Computed values

Formula; Symmetry; System; Theory; Remark; Intrinsic resistivity at 300 K [micro-ohm cm]; measured
NbCoSi; #189; -; PBEsol; doubtful; 145.3; -
MoV2N; #12; -; PBEsol; -; 25.2; -
RuPtNiAl3; P4mm; -; r²SCAN; -; 11.0; -
ScZr4NbSi4; #83; -; r²SCAN; -; 52.7; -
Hf4N2AsSb; #187; -; PBEsol; -; 30.3; -
BaCaZnIn; F-43m; -; PBEsol; -; 57.7; -
Ti2Ru4NiAl3; P4mm; -; PBEsol; -; 22.7; -
NbIr5Al4; #123; -; r²SCAN; -; 4.9; -
BaPdP; P63/mmc; on the lattice of BaCuP; PBEsol; -; 34.0; -
La3InO; P4/mmm; -; PBEsol; -; 35.9; -
Sc2SiTe; #160; -; PBEsol; -; 30.9; -
TiMoNiAl; F-43m; -; PBEsol; -; 54.5; -
WNi6In; #123; -; PBEsol; -; 45.5; -
full-Heusler NbRu2Ga; -; -; PBEsol; doubtful; 26.1; -
Ir3Zn; #65; -; r²SCAN; -; 15.7; -
YHfGa6; #123; -; r²SCAN; -; 15.8; -
CaMgAuAl; #36; -; r²SCAN; -; 17.0; -
VTaP2; #44; with the lattice vectors of VMoP2; r²SCAN; doubtful; 22.0; -
Y2CuAl3; #8; -; r²SCAN; -; 44.9; -
Ca2SiAl; #63; -; PBEsol; -; 32.5; -
L12 Pt3Pd; -; with the lattice vectors of Pt3Ag; r²SCAN; -; 13.0; -
Sc2Rh4ZnGa; P4/mmm; -; PBEsol; -; 10.2; -
MgRu2ZnGa2; #164; -; r²SCAN; -; 25.3; -
HfZn3Ga3; #166; with the lattice vectors of VZn3Ga3; PBEsol; -; 15.0; -
Ti2InAl; #123; -; r²SCAN; -; 19.6; -
Pt; Fm-3m; +1% biaxial strain in the (110) plane, other dimensions held; r²SCAN; -; 11.6; unstrained Pt (Fm-3m): resistivity = 10.5 μΩ cm (bulk)
CuAl4Si; I41/amd; -; r²SCAN; -; 12.7; -
Zn3Al; #65; -; r²SCAN; -; 4.9; -
IrRh; #141; -; PBEsol; -; 5.9; -
LaYGaZn; #216; with the lattice vectors of LaYGaAl; PBEsol; -; 69.1; -
TiTaWPt; #216; -; PBEsol; -; 27.7; -
Ta3Al2Si4; C2; on the lattice of Mo3Al2Si4; PBEsol; -; 9.5; -